Computed values

DFT (r2SCAN) run on Sc3ZrCu8 (P3m1) finished: CIELAB lightness L* = 79, a* = -3, CIE 1976 b* coordinate = 5, C* (CIELAB color) = 6
DFT (r2SCAN) run on Ir4SiP (P4/mmm, #123) finished: CIELAB lightness L* = 73, a* = 19, CIE 1976 b* coordinate = 7, C* (CIELAB color) = 20
DFT (r2SCAN) run on Y2AuO4 (I4/mmm, #139) finished: CIELAB lightness L* = 44, a* = 50, CIE 1976 b* coordinate = 13, C* (CIELAB color) = 52
DFT (r2SCAN) run on TiAgAl2 (P4/mmm, #123) finished: CIELAB lightness L* = 74, a* = -3, CIE 1976 b* coordinate = 4, C* (CIELAB color) = 5